First-principles data

According to r²SCAN, CoRhPt in I4mm has a mean Bader charge (Co) of 0.52 e, a mean Bader charge (Rh) of -0.11 e and a mean Bader charge (Pt) of -0.41 e.